Compound, System, Theory, Remark, C_Q(¹⁷O) [MHz], Quadrupolar asymmetry
amorphous InGaZnO4 (cooled at 270 K/ps), "O atom (bonded to 1 In and 3 Ga; 3.99 Å from the defect) at interstitial H (charge -1; as H on metal; nearest metals Ga at 1.7 Å, In at 2.3 Å, Ga at 2.5 Å, Ga at 2.6 Å and Zn at 3.1 Å)", DFT-r2SCAN, such values missed their lab check; a learned potential made the glass; usually not the lowest form at this charge, -1.35, 0.72